{"compound": "OSG network (SiCOH) of composition Si27C18O45H54 with 1.5 silicon atoms per CH3 group", "system": "reaction Si-CH3 + NH3 → Si-NH2 + CH4 of one molecule with one Si-CH3 bond, at one 1.83 Å bond picked for a low product, with the attacked Si bonded to 3 O and 1 C, and the leaving C to 3 H and 1 Si at angles of 110°, 111° and 113° to the bond, with the molecule beside it, before it reacts", "method": "r2SCAN+rVV10", "remark": "the glass is a bond-switching model", "net Bader charge of the silicon atom under attack [e]": 3.15, "partial charge (Bader) on the leaving C [e]": -0.78, "AIM charge on the nitrogen atom from the reactant molecule [e]": -1.19, "Bader charge on the transferred H atom [e]": 0.41}
{"compound": "a-SiCN:H with 39 at.% H (modeled as Si36N22C28H54)", "system": "reaction Si-CH3 + H2S → Si-SH + CH4 of one molecule with one Si-CH3 bond, transition structure for one typical scissile bond (originally 1.86 Å), attack at Si bearing 2 N and 2 C, leaving-group C attached to 3 H and 1 Si at 110°, 111° and 112° to the intact bond", "method": "r2SCAN+rVV10", "remark": "the glass is a bond-switching model", "net Bader charge of the silicon atom under attack [e]": 2.92, "partial charge (Bader) on the leaving C [e]": -0.50, "AIM charge on the sulfur atom from the reactant molecule [e]": -0.50, "Bader charge on the transferred H atom [e]": 0.08}